DFT results

| Compound | Case | Functional | Remark | Result |
|---|---|---|---|---|
| solid Mg(C5Me5)(C2H12B2N)(thf) (C2H12B2N has SMILES [BH3-][N+]([BH3-])(C)C) | molecular crystal, space group P21/c, 4 formula units per primitive cell | r²SCAN+rVV10//rev-vdW-DF2 | the same calculation in rev-vdW-DF2 missed its lab check on differences between like compounds; melting and decomposition are ignored | log10 vapour pressure (Pa) at 25 °C -5.6; log10 vapour pressure (Pa) at 125 °C 0.2; log10 vapour pressure (Pa) at 175 °C 2.2; log10 vapour pressure (Pa) at 225 °C 3.7; T_subl at p_sat = 1 Torr 447 K |
| solid Sc(C5HMe4)3 (C5HMe4 has SMILES Cc1c(C)c(C)[cH-]c1C) | hypothetical molecular crystal, R3̄, primitive cell containing 2 f.u., structure prototype: the Lu analog | r²SCAN+rVV10//rev-vdW-DF2 | the same calculation in rev-vdW-DF2 missed its lab check on differences between like compounds; melting and decomposition are ignored | log10 vapour pressure (Pa) at 25 °C -9.4; log10 vapour pressure (Pa) at 175 °C -0.4; log10 vapour pressure (Pa) at 225 °C 1.3; log10 vapour pressure (Pa) at 275 °C 2.8; T_subl at p_sat = 1 Torr 525 K |
| Os₃(CO)₁₀ClH in solid form | molecular crystal in the P1̄ structure, primitive cell of 2 formula units | r²SCAN-D4//rev-vdW-DF2 | the same calculation in rev-vdW-DF2 missed its lab check on differences between like compounds; melting and decomposition are ignored; this method overstates metal-organics' vapor pressures, on average over tenfold | log10 vapour pressure (Pa) at 0 °C -1.2; log10 vapour pressure (Pa) at 25 °C 0.4; log10 vapour pressure (Pa) at 50 °C 1.8; log10 vapour pressure (Pa) at 100 °C 4.0; T_subl at p_sat = 1 Torr 330 K |
| solid W(C3H6N2)(CO)5 (C3H6N2 has SMILES [C-]1=[NH+]CCN1) | molecular crystal in the P1̄ structure, primitive cell of 2 formula units | PBE0-D4//rev-vdW-DF2 | the same calculation in rev-vdW-DF2 missed its lab check on differences between like compounds; melting and decomposition are ignored; this method overstates metal-organics' vapor pressures, on average over tenfold; a very soft mode may overstate the entropy and pressure | log10 vapour pressure (Pa) at 75 °C 0.4 |